With DFT (PBEsol), we obtain for BaPt (P6$_3$/mmc) (wavelength: 1064, thickness: 10) a b* component in CIE L*a*b* color space of -6, a chroma C* of 6, a flat-surface solar absorptance of 57 %, a daylight transmittance at a film thickness of 10 nm of 50 %, a spectral bandwidth of optical hyperbolicity of 0.28 eV and a reflectance contrast between polarisations at 1064 nm of 50 points.